First-principles data

Compound, System, Theory, Remark, Result
adsorbate layer of CO on NiAl(100) with Al termination, A = 1.0 nm², rev-vdW-DF2, not checked against measurements; lies above a mixture of thinner and denser layers in rev-vdW-DF2, average adsorption energy per adsorbate at a coverage of 6.0 nm⁻² (negative if bound) -1.31 eV; average adsorption energy per adsorbate at a coverage of 8.0 nm⁻² (negative if bound) -1.10 eV
adlayer of vtms on Al/Cu-terminated η2-CuAl(001) (axes b < c < a), "1.23 nm² cell, vtms: vinyltrimethylsilane, SiC5H12", r²SCAN+rVV10//rev-vdW-DF2, "not checked against measurements; the surface itself rearranges; a forced packing, past saturation", average adsorption energy per adsorbate at a coverage of 4.1 nm⁻² (negative if bound) -0.17 eV
an adlayer of N(CH3)3 on Al/Ru-terminated RuAl(110), 1.01 nm² cell, RPBE//rev-vdW-DF2, not checked against measurements; at best metastable in rev-vdW-DF2, average adsorption energy per adsorbate at a coverage of 3.0 nm⁻² (negative if bound) 0.42 eV; average adsorption energy per adsorbate at a coverage of 3.9 nm⁻² (negative if bound) 0.86 eV